Formula	Space group	Method	Resistivity × MFP, worst axis [×10⁻¹⁶ Ω m²]
orthorhombic LaPtAl3	Pnma, orthorhombic	DFT-r2SCAN	51.6